Simulation summary

| crystal | symmetry | case | theory | remark | result |
|---|---|---|---|---|---|
| reaction Ti(CH3)2Cp2* → Ti(CH3)Cp2* + CH3* on Si-terminated C54-TiSi2(111) precovered with 5.5 I per nm² | - | surface cell area 1.82 nm² | harmonic transition-state theory on r²SCAN+rVV10//rev-vdW-DF2 | the same calculation in rev-vdW-DF2 missed its lab check on clean surfaces' barriers; the surface itself rearranges; no saddle, and the path may rise further; may be too fast, as any rise to the separated fragments isn't counted | log10(kf/s⁻¹) at 200 °C 11.1; log10(kf/s⁻¹) at 300 °C 11.2; log10(kf/s⁻¹) at 400 °C 11.2 |
| cubic scandium sesquioxide | - | Mg_Sc-V_Sc complex, most stable geometry for each charge state | HSE | the spin is unsure; its two charges lie on unlike sites or axes; not checked against measurements | trap level Et − Ev (−1/0) 1.39 eV; pressure coefficient of ε(0/-1) − EV 0 meV/GPa; shift per unit pressure of the (0/-1) trap depth measured from the conduction band edge, EC − ET 8 meV/GPa |
| hafnium metal | P63/mmc | Rh hopping between interstitial positions | RPBE on r²SCAN geometries | not checked against measurements; activation energies built on it missed their lab check | diffusion barrier along [010] 0.17 eV; in-plane migration barrier, (001) plane 0.17 eV; migration energy for three-dimensional diffusion 0.24 eV |
| Ti adatom on Au(100) | - | - | r²SCAN+rVV10 | the adatom is metastable, as it's lower once it enters or rearranges the surface; functionals disagree on its spin | energy change upon incorporation by exchange with a surface atom -0.703 eV |
| wurtzite-structure ZnO with 8.33% of its cation sites occupied by Ca | - | (0001) film, 0% biaxial strain, one Zn44Ca4O48 SQS, lowest-barrier unconstrained switching path found, 48 f.u. | r²SCAN+rVV10 | - | volume per cation site at the transition state 24.49 Å3; c/a ratio at the transition state 1.615; calculated band gap (at the transition state) 1.45 eV |
| amorphous In-Ga-Zn oxide (In:Ga:Zn = 2:1:3) | - | In atom (bonded to 6 O; 2.80 Å from the defect) at interstitial H (charge -1; as a hydroxyl; nearest metals Zn at 2.5 Å, Zn at 2.6 Å, In at 2.8 Å, Ga at 3.0 Å and In at 3.2 Å) | HSE06 on r²SCAN geometries | such values missed their lab check, which had only other elements; a learned potential made the glass; it may ionize in a larger cell; metals trap two of the electrons, and in HSE06 such forms are almost never as stable as charge +1; includes a lasting rearrangement of the glass; the sign means little, as η is near 1 | ¹¹⁵In quadrupolar coupling constant C_Q -207 MHz |
| luzonite Ga3AlAs4 | P-43m | Hf on Ga's site, an ordered alloy | HSE | - | d_min(Hf–As), q = +1 2.59 Å; displacement of Hf from the lattice site in charge state +1 0.02 Å; d_min(Hf–As), q = 0 2.60 Å; displacement of Hf from the lattice site in charge state 0 0.02 Å |
| Ni in place of one N atom 2.4 Å below the N-terminated ε-TaN(10-11) surface | - | - | rev-vdW-DF2 | - | signed vertical distance of Ni above the clean slab's top atoms -1.97 Å; distance of Ni from the ideal lattice position 0.50 Å; closest nickel–nitrogen contact distance 2.14 Å; closest nickel–tantalum contact distance 2.24 Å; Ni Bader charge -0.82 e; maximum atomic displacement d_max in the host 0.53 Å |
| gaseous TiF4(C2H4) | - | name: (ethylene)tetrafluorotitanium | CCSD(T)//ωB97X-D3(BJ) | not checked against measurements; a large triples correction | vertical electron detachment energy of the weakly bound anionic fragment complex 2.78 eV |
| amorphous Ga-Zn-O with Ga:Zn = 5:1 | - | O atom (bonded to 2 Ga and 1 Zn at 1.83 to 1.97 Å) (the lower in coupling of 2 such), melt-quench model no. 7, without defects | r²SCAN with semicore states | such values missed their lab check; a learned potential made the glass | electric quadrupole coupling constant C_Q of the O-17 nucleus 5.41 MHz |
| O_i defect in amorphous Ga-Zn oxide, cation ratio Ga:Zn = 1:1 | - | site whose relaxed q = 0 state is a peroxy group, bonds in Å: first O to Ga 1.93 and Zn 2.02, second O to Zn 1.96 and 1.96 | HSE | a learned potential made the glass; not checked against measurements, and a related check on crystals missed; a single hole may be bound too weakly; one site in one model; may include the glass's own relaxation | correlation energy U -0.39 eV |
| [In(H2PO4)3(H2O)3](aq) | - | octahedral, singlet, ligand bound by 3 phosphoryl O, protonated at phosphoryl O ×6; ligand, in any protonation state: phosphate | ωB97M-V/SMD//B3LYP-D4 with 12 explicit outer waters | - | summed IAO partial charge of the outer waters 0.42 e |
| Hf on W's site in amorphous W39Si23N38 | - | mean over sites | PBEsol on r²SCAN geometries | not checked against measurements; a learned potential made the glass; sites were chosen for an easy hop of the host's atom | solute–vacancy binding energy for an adjacent W vacancy (positive = attraction) -0.06 eV; vacancy exchange barrier with a neighboring W vacancy 0.98 eV; difference in vacancy-mediated diffusion activation energy from W self-diffusion, taken as barrier difference less vacancy binding energy -0.30 eV |
| reaction dmap* → CH3N(CH3)CH2C(CH3)O* + H* on Al/Ni-terminated NiAl(110) precovered with 2.4 dmap per nm² | - | 1.64 nm² cell, dmap: 1-dimethylamino-2-propoxide | harmonic transition-state theory on RPBE//rev-vdW-DF2 | the layer rearranges into a higher form than its reference, and a lower one may exist; the layer has a lower arrangement that the search missed | log10(kf/s⁻¹) at 200 °C -0.8; log10(kf/s⁻¹) at 300 °C 1.4; log10(kf/s⁻¹) at 400 °C 2.9 |
| second transition state of water attack on the InAs model cluster In(OH)2(H2O)-AsH2 in aqueous solution (In–As cleavage pathway) | - | 6 further explicit waters, in pure water, hydrolysis; at this point: In-As breaks | ωB97M-V/SMD//B3LYP-D4 | - | WBI of the In–As bond to the leaving group 0.18; intrinsic atomic orbital partial charge on the central indium atom 1.52 e; IAO charge q(As) of the leaving atom 0.17 e |
| α-cristobalite SiO2(101) surface with 4.9 single silanol groups per nm² | - | band of the Hf-O stretch of OH bonded to Ga and Hf (mixed with the skeletal bend at Ga bonded to two C and two O; one mode per cell) at the reacting site after the step Hf-O-H* + GaMe3 → Hf-O-GaMe2* + CH4 (earlier: HfCl4 binds at O-H and loses Cl as HCl, then H2O replaces the grafted group's Cl with OH, releasing HCl (three times)), cell area 1.6 nm² | GGA-PBEsol | such values missed their lab check in r2SCAN+rVV10; the product may have lower forms | harmonic vibrational frequency 552 cm⁻¹ |
| surface reaction CH2* ⟶ CH* + H* over Si-terminated MnP-type RhSi (011) (b < a < c) bearing 12.6 Si per nm² of precoverage | - | surface cell area 1.58 nm² | harmonic transition-state theory on r²SCAN+rVV10//rev-vdW-DF2 | the same calculation in rev-vdW-DF2 missed its lab check on clean surfaces' barriers; the search may have missed a lower arrangement of the layer | log10(kf/s⁻¹) at 200 °C -1.1; log10(kf/s⁻¹) at 300 °C 1.4; log10(kf/s⁻¹) at 400 °C 3.2; log10 of the backward rate constant in site⁻¹ s⁻¹ at 300 °C and unit coverages -4.1 |
| hydroxylated m-HfO2(-111) slab with 2.3 singly coordinated and 2.3 bridge-bonded OH groups per nm² of surface | - | O atom (in C2H6GaO; bonded to H and Ga, and to Hf of the surface) of the adsorbed product of the step O-GaEt2* + H2O → O-GaEt(OH)* + C2H6 (earlier: GaEt3 binds at O-H and loses Et as C2H6), adsorption density 0.76 nm⁻² | r²SCAN on r²SCAN+rVV10 geometries | the product may have lower forms | initial-state Bader charge of O (no core hole) -1.31 e; final-state partial charge on O from Bader analysis, including the charge of the core hole -0.85 e; extra electrons in the adsorbate's Bader volumes with the core hole relative to the ground state (overestimate of charge transfer) 0.22 |
| wurtzite GaN | P63mc | Fe on Ga's site next to Sn on Ga's site, in its lowest form at each charge | HSE | its two charges lie on unlike sites or axes; not checked against measurements | ε(+1/0) − E_VBM at ΔV/V = -1.5% (hydrostatic) 2.260 eV; ε(+1/0) − E_VBM at ΔV/V = +1.5% (hydrostatic) 2.205 eV; (+1/0) charge transition level above the VBM at -2% biaxial strain in the (001) plane 2.239 eV; (+1/0) charge transition level above the VBM at +2% biaxial strain in the (001) plane 2.074 eV; CTL (+1/0) from the valence band edge at -1% strain, [100] uniaxial loading, most favourable orientation 2.192 eV; CTL (+1/0) from the valence band edge at +1% strain, [100] uniaxial loading, most favourable orientation 2.186 eV |
| ZB indium monophosphide | - | N_P-O_P complex, charge +1, Cs symmetry, local vibrational mode: the 2nd highest of 6 | r²SCAN | the structure may be metastable in r2SCAN | isotopic shift in harmonic frequency on replacing the defect's ¹⁴N with ¹⁵N -13.4 cm⁻¹ |
| amorphous In-Ga oxide (In:Ga = 1:2) | - | O atom (bonded to 3 Ga; 3.43 Å from the defect) at interstitial H (charge +1; as a hydroxyl; nearest metals Ga at 2.6 Å, Ga at 2.6 Å, Ga at 2.7 Å, Ga at 3.1 Å and In at 3.3 Å) | LAK on r²SCAN geometries | such values missed their lab check; a learned potential made the glass; includes a lasting rearrangement of the glass | electric quadrupole coupling constant C_Q of the O-17 nucleus 5.62 MHz |
| amorphous In-Ga-Zn oxide (In:Ga:Zn = 1:4:1) | - | In atom (bonded to 6 O at 2.11 to 2.55 Å), defect-free, quenched sample 5 | LAK on r²SCAN geometries | such values missed their lab check, which had only other elements; a learned potential made the glass | ¹¹⁵In quadrupolar coupling constant C_Q 160 MHz |
| La at the Σ7 (321)[-111] symmetric tilt grain boundary in bcc Mo | - | one solute atom per 0.93 nm² | GGA-PBEsol | only its sign in r2SCAN was checked against measurements | Δ(2γ_int) per solute atom in the Rice-Wang model, solute in the as-cleaved position (negative = embrittling) -1.82 eV |
| clean α-Al2O3(0001) surface | - | ordered monolayer of the carboxylic acid C7HF5O2 (R-COOH → RCOO* + H*, R = pentafluorophenyl, H* on a surface anion), grafting density 2.56 molecules/nm², 1 per simulation cell | BEEF-vdW on rev-vdW-DF2 geometries | not checked against measurements | per-molecule reaction energy ΔEr (from the uncoated surface and gaseous reactant, ΔEr < 0 favorable) -2.40 eV |